Task: estimate the r2SCAN+rVV10 result for 2H-WS2 (at 300 K).
Answer: median phonon mean free path for heat conduction 350 nm, median group velocity vg of the heat carriers 3.0 km/s and median τph (heat carriers) 64 ps

Q: What does DFT (r2SCAN) give for tetragonal Ta2Co2GaSb (I-42d, tetragonal) (at 300 K)?
A: The median phonon mean free path for heat conduction is 89 nm, the median group velocity vg of the heat carriers is 2.8 km/s and the median τph (heat carriers) is 27 ps.

Task: estimate the DFT (r2SCAN) result for AgCuVO4 (Pnma) (at 300 K).
Answer: median phonon mean free path for heat conduction 8.5 nm, median group velocity vg of the heat carriers 2.0 km/s and median τph (heat carriers) 4.3 ps

Task: estimate the r2SCAN+rVV10 result for tetragonal ZnGa2Te4 (I-42m, tetragonal) (at 300 K).
Answer: median phonon mean free path for heat conduction 73 nm, median group velocity vg of the heat carriers 1.7 km/s and median τph (heat carriers) 39 ps

Q: What does r2SCAN+rVV10 give for Zn2Sn2As3P (C2) (at 300 K)?
A: The median phonon mean free path for heat conduction is 330 nm, the median group velocity vg of the heat carriers is 2.5 km/s and the median τph (heat carriers) is 130 ps.

Task: estimate the r2SCAN+rVV10 result for Cu2MoSe4 (P-42m) (at 600 K).
Answer: median phonon mean free path for heat conduction 22 nm, median group velocity vg of the heat carriers 1.8 km/s and median τph (heat carriers) 9.5 ps

Task: estimate the DFT (r2SCAN) result for Zr2RuPdBi2 (I-42d) (at 300 K).
Answer: median phonon mean free path for heat conduction 74 nm, median group velocity vg of the heat carriers 2.2 km/s and median τph (heat carriers) 30 ps

Task: estimate the DFT (r2SCAN) result for ZnGeTeO6 (P312) (at 300 K).
Answer: median phonon mean free path for heat conduction 27 nm, median group velocity vg of the heat carriers 3.4 km/s and median τph (heat carriers) 7.7 ps